DFT results

When AlN (Fm-3m) is calculated with r2SCAN, the net moment is 0.00 μB per atom.

We ran rev-vdW-DF2 on Si8Sb6As8Te9 (P312) and found that its net moment is 0.00 μB per atom.

We ran r2SCAN+rVV10 on rhombohedral Sr₂BeAl (R3m, no. 160) (remark: the magnetic order is undecided) and found that its net moment is 0.15 μB per atom.

When trigonal Ag₂RhIrS₄ (P3̄m1, no. 164) is calculated with HSE06, the net moment is 0.00 μB per atom.